Benchmark for BeZrSi (P63/mmc)

Lattice constant c
- calculated, r²SCAN: 7.249 Å
- calculated, GGA-PBEsol: 7.152 Å
- lab: 7.19 Å (filled NiAs type, X-ray diffraction)
- lab: 7.232 Å (B8_2)

Lattice constant a
- calculated, GGA-PBEsol: 3.715 Å
- calculated, r²SCAN: 3.727 Å
- lab: 3.71 Å (filled NiAs type, X-ray diffraction)
- lab: 3.722 Å (B8_2)

Density
- calculated, r²SCAN: 4.89 g/cm³
- calculated, GGA-PBE: 4.87 g/cm³
- calculated, r2SCAN+rVV10: 4.91 g/cm³
- calculated, GGA-PBEsol: 4.983 g/cm³
- lab: 4.95 g/cm³ (filled NiAs type, X-ray diffraction)